DFT results

Calculations on a nearest-neighbor V_Te–V_Te pair in ZnTe (zinc telluride) (lowest-energy configuration for each charge state) with HSE (remark: it may have changed its form; not checked against measurements) yield an E_v-referenced +2/0 charge-state transition energy at +2% biaxial strain in the (001) plane, most favourable orientation of 1.146 eV. With HSE, we obtain for a nearest-neighbor S_Si–Bi_Si pair in Si (elemental silicon) (lowest-energy configuration for each charge state) (remark: a charge isn't stable at this strain) an E_v-referenced +1/0 charge-state transition energy at +2% biaxial strain in the (001) plane, most favourable orientation of 0.802 eV.